Computed values

Within ωB97M-V//r2SCAN+rVV10, CF2 adsorbed on amorphous SiO2 with 4.1 F per nm² (coverage 0.69 per nm², reacted: its C on 1 O and 1 Si, inserted into a surface bond, and in the surface 1 Si-O bond opened) (remark: not checked against measurements; one small patch, and a learned potential made the glass; the surface is metastable, as it has a lower form; other products may be lower) is found to have a reactive adsorption energy from the gas (negative if exothermic) of -1.49 eV. SF6 adsorbed on silicon (100)-(2×1) with one NH2 and one H on every dimer, the NH2 groups lined up on the same side of the row (coverage 0.85 per nm², reacted: split into SF4 (unbound) and 2 × F (on Si), 2 S-F bonds opened) was studied in r2SCAN+rVV10 (remark: not checked against measurements; other products may be lower), where its reactive adsorption energy from the gas (negative if exothermic) equals -3.89 eV. CF2 adsorption on Ge(100)-2×1 with a single Cl on each atom of every dimer (coverage 0.78 per nm², reacted: its C on 2 Ge, inserted into a surface bond, and in the surface 1 Ge-Ge bond opened) was studied in RPBE-D3//r2SCAN+rVV10 (remark: not checked against measurements; other products may be lower), where its reactive adsorption energy from the gas (negative if exothermic) equals -1.43 eV. Within RPBE-D3//r2SCAN+rVV10, SiCl2 adsorbed on amorphous Al2O3 with 7.2 OH per nm² (coverage 0.90 per nm², reacted: SiOHCl2 (with OH from the surface, on Al)) (remark: not checked against measurements; one small patch, and a learned potential made the glass; the surface is metastable, as it has a lower form; other products may be lower) is found to have a reactive adsorption energy from the gas (negative if exothermic) of -1.77 eV. Within r2SCAN+rVV10, Cl2 adsorbed on bare monoclinic HfO2(-111) (coverage 0.76 per nm², reacted: split into Cl (on O) and Cl (on Hf), 1 Cl-Cl bond opened) (remark: not checked against measurements; other products may be lower) is found to have a reactive adsorption energy from the gas (negative if exothermic) of -1.54 eV. Within r2SCAN+rVV10, O3/Si0.5Ge0.5(100) with OH bonded to the dimer Si and H bonded to the dimer Ge, alternating from side to side along the row (coverage 0.82 per nm², reacted: split into 3 × O (on Si), 2 O-O bonds opened) (remark: not checked against measurements; one random arrangement of the alloy; other products may be lower) is found to have a reactive adsorption energy from the gas (negative if exothermic) of -12.70 eV. Within rev-vdW-DF2//r2SCAN+rVV10, adsorption system of F2 on hydroxylated ZrO2(-111) (monoclinic phase), 4.5 bridging OH nm^-2 (coverage 0.75 per nm², reacted: split into 2 × F (on Zr), 1 F-F bond opened) (remark: not checked against measurements) is found to have a reactive adsorption energy from the gas (negative if exothermic) of -4.14 eV.